Simulation summary

When Cs₃MoO₃Br₃ [R3, No. 146] is calculated with WC (remark: doubtful: it includes the strain energy of another functional's geometry), the formation energy per atom is -1.8 eV/atom.

When YNiCu [Pmma, No. 51] (+1% equibiaxial strain in (100)) is calculated with r²SCAN, the calculated Eg is 0.0 eV.

When Fe₅Pt₄Mn [P4/mmm, No. 123] is calculated with PET-OMat-S (machine-learned potential), the C44 is 113.9 GPa, the Poisson's ratio (Voigt–Reuss–Hill average) is -0.049, the polycrystalline longitudinal sound velocity is 3.559 km s⁻¹, the transverse acoustic velocity vT in polycrystalline form is 2.575 km s⁻¹ and the θD from elastic constants is 348.3 K.

When α-Ta₂C [P3̄m1, No. 164] is calculated with WC, the calculated Eg is 0.0 eV. Experiment gives it a band gap of 0 eV (a metal, no gap).

We ran HSE06 on AuCu [Pm3̄m, No. 221] (+2.4% equibiaxial strain in (001)) and found that its calculated Eg is 0.0 eV.

When Rh6CoNiAl8 [I4/mmm] (+1.5% biaxial strain in the (001) plane) is calculated with GGA-PBEsol, the electronic density of states near the Fermi level (within about 0.4 eV) is 0.382 states/eV per atom, the E_strain is 6.119 meV per atom and the mean in-plane normal stress in the tension-positive convention is 5.137 GPa.

When Nb₃W₄Mo [I4/mmm, No. 139] is calculated with GGA-PBEsol, the calculated Eg is 0.0 eV.

We ran r²SCAN-L on CsGeN [P4/nmm] and found that its calculated minimum direct band gap is 2.676 eV.

When CoCuIn [I4mm] (at 8 GPa) is calculated with HSE06, the electronic density of states near the Fermi level (within about 0.2 eV) is 0.256 states/eV per atom and the average Fermi velocity is 8.069 10⁵ m/s.

We ran HSE06 on Mg4ZnCdO6 [C2] (+2% uniaxial strain along [010]) and found that its unit cell dimension a is 5.279 Å, its unit cell dimension b is 9.334 Å, its c lattice constant is 5.263 Å, its theoretical density is 5.042 g/cm3, its average nearest-neighbour interatomic distance is 2.084 Å and its shortest Cd–neighbor distance in the first coordination shell is 2.270 Å.

When Ti₄MnMoNi₂ [P4/mmm, No. 123] is calculated with GGA-PBEsol, the bulk modulus K is 181 GPa.

We ran MACE-MPA-0 (machine-learned potential) on LaCrSi [P4/nmm, No. 129] and found that its bulk modulus K is 55 GPa.

We ran MACE-MPA-0 (machine-learned potential) on Al₂Hf₂O₇ [C2/m, No. 12] and found that its mean atomic volume is 13 Å^3/atom.

We ran r²SCAN on Ga₂NAs [R3m, No. 160] (+1.6% equibiaxial strain in (0001)) and found that its mean atomic volume is 17 Å^3/atom.

When NbVSi3C5 [P3m1] is calculated with GGA-PBEsol, the theoretical density is 4.275 g/cm3, the average nearest-neighbour interatomic distance is 1.912 Å, the unit cell dimension a is 3.118 Å, the c lattice constant is 13.30 Å and the mean distance d_avg of the 4 nearest atoms from the V site is 1.940 Å.

When Cr₃Au₅ [Cmmm, No. 65] (-1.5% equibiaxial strain in (001)) is calculated with GGA-PBEsol (remark: not the ground state), the unit cell dimension a is 7.111 Å, the unit cell dimension b is 8.317 Å, the c lattice constant is 4.362 Å, the theoretical density is 14.68 g/cm3, the average nearest-neighbour interatomic distance is 2.716 Å and the shortest Cr–neighbor distance in the first coordination shell is 2.677 Å.